When Mg₂GaSbN₄ in Pc, no. 7 is calculated with DFT-r2SCAN, the ion-clamped dielectric constant is 5.08, the frequency of the lowest Γ-point optical mode is 129 cm⁻¹, the highest phonon frequency at Γ with the non-analytical term correction is 764 cm⁻¹ and the mean infrared-active phonon frequency is 515 cm⁻¹.
We ran HSE06, on the structure from r2SCAN+U on Fe₁₅O₁₆ in P1, no. 1 and found that its ion-clamped dielectric constant is 5.61.
When Zn₃Al₂Te₆ in R3, no. 146 is calculated with HSEsol, the ion-clamped dielectric constant is 7.21, the frequency of the lowest Γ-point optical mode is 44 cm⁻¹ and the highest phonon frequency at Γ with the non-analytical term correction is 330 cm⁻¹.
We ran DFT-HSE06 on double perovskite Ba2YSbO6 in Fm-3m and found that its ion-clamped dielectric constant is 3.80, its frequency of the lowest Γ-point optical mode is -25 cm⁻¹ and its highest phonon frequency at Γ with the non-analytical term correction is 773 cm⁻¹.